Simulation summary

YZr2In in Cmcm, orthorhombic by r2SCAN → reflectance (450 nm) 48 %, reflectance (550 nm) 48 %, reflectance (633 nm) 50 %, reflectance (650 nm) 53 %
Sc2Au8Ga in Immm by r2SCAN → reflectance (450 nm) 53 %, reflectance (550 nm) 62 %, reflectance (633 nm) 65 %, reflectance (650 nm) 66 %
AuIn2Te4 in P3m1, trigonal by r2SCAN+rVV10 → reflectance (450 nm) 35 %, reflectance (550 nm) 34 %, reflectance (633 nm) 32 %, reflectance (650 nm) 31 %
La6CuAu5 in Immm, orthorhombic by r2SCAN → reflectance (450 nm) 45 %, reflectance (550 nm) 69 %, reflectance (633 nm) 57 %, reflectance (650 nm) 56 %
La2Pt3P in Fmmm by r2SCAN → reflectance (450 nm) 45 %, reflectance (550 nm) 45 %, reflectance (633 nm) 53 %, reflectance (650 nm) 53 %
Nb2V3Fe in P6_3/mmc, hexagonal by r2SCAN → reflectance (450 nm) 59 %, reflectance (550 nm) 61 %, reflectance (633 nm) 62 %, reflectance (650 nm) 62 %
Sc5PtIn4 in P4/mmm, tetragonal by r2SCAN → reflectance (450 nm) 49 %, reflectance (550 nm) 47 %, reflectance (633 nm) 46 %, reflectance (650 nm) 46 %
Mg6Pd10Cu in P-31m, trigonal by r2SCAN → reflectance (450 nm) 52 %, reflectance (550 nm) 57 %, reflectance (633 nm) 61 %, reflectance (650 nm) 61 %
Sr2FeGeO6 in Fm-3m, cubic by r2SCAN+U → reflectance (450 nm) 19 %, reflectance (550 nm) 11 %, reflectance (633 nm) 8 %, reflectance (650 nm) 7 %
ordered Zr0.5Ti0.5Fe in P4/mmm, tetragonal by r2SCAN → reflectance (450 nm) 51 %, reflectance (550 nm) 50 %, reflectance (633 nm) 50 %, reflectance (650 nm) 50 %
Hf2TiNbC4 in P2/m, monoclinic by r2SCAN → reflectance (450 nm) 42 %, reflectance (550 nm) 42 %, reflectance (633 nm) 39 %, reflectance (650 nm) 38 %
Ba2EuReO6 in Fm-3m, cubic by r2SCAN → reflectance (450 nm) 14 %, reflectance (550 nm) 10 %, reflectance (633 nm) 7 %, reflectance (650 nm) 7 %
Cu2AgZn2Ga2 in C2/m, monoclinic by r2SCAN → reflectance (450 nm) 71 %, reflectance (550 nm) 72 %, reflectance (633 nm) 75 %, reflectance (650 nm) 75 %
ScMgCuAg in F-43m by r2SCAN → reflectance (450 nm) 40 %, reflectance (550 nm) 49 %, reflectance (633 nm) 55 %, reflectance (650 nm) 59 %
Zr5Bi2 in C2/c, monoclinic by r2SCAN → reflectance (450 nm) 51 %, reflectance (550 nm) 51 %, reflectance (633 nm) 53 %, reflectance (650 nm) 53 %
NbWMo2 in Immm by r2SCAN → reflectance (450 nm) 60 %, reflectance (550 nm) 59 %, reflectance (633 nm) 60 %, reflectance (650 nm) 61 %
CaRh3SnGe in P-6m2, hexagonal by r2SCAN → reflectance (450 nm) 48 %, reflectance (550 nm) 60 %, reflectance (633 nm) 67 %, reflectance (650 nm) 67 %
Nb4C2PS in P-6m2, hexagonal by r2SCAN → reflectance (450 nm) 45 %, reflectance (550 nm) 48 %, reflectance (633 nm) 53 %, reflectance (650 nm) 56 %
Zr6TaIr5 in Cmmm, orthorhombic by r2SCAN → reflectance (450 nm) 54 %, reflectance (550 nm) 59 %, reflectance (633 nm) 61 %, reflectance (650 nm) 62 %
Ni3AuZn2 in P4/mmm by r2SCAN → reflectance (450 nm) 46 %, reflectance (550 nm) 56 %, reflectance (633 nm) 62 %, reflectance (650 nm) 63 %
Sc4AuAsTe2 in P2/m, monoclinic by r2SCAN → reflectance (450 nm) 37 %, reflectance (550 nm) 34 %, reflectance (633 nm) 33 %, reflectance (650 nm) 32 %
Hf3PdC in Cmcm, orthorhombic by r2SCAN → reflectance (450 nm) 44 %, reflectance (550 nm) 53 %, reflectance (633 nm) 56 %, reflectance (650 nm) 56 %
V3W4Mo in P4/mmm, tetragonal by r2SCAN → reflectance (450 nm) 55 %, reflectance (550 nm) 56 %, reflectance (633 nm) 58 %, reflectance (650 nm) 59 %
ordered Hf0.5Zr4.5Sn in P4/mmm, tetragonal by r2SCAN → reflectance (450 nm) 51 %, reflectance (550 nm) 55 %, reflectance (633 nm) 56 %, reflectance (650 nm) 56 %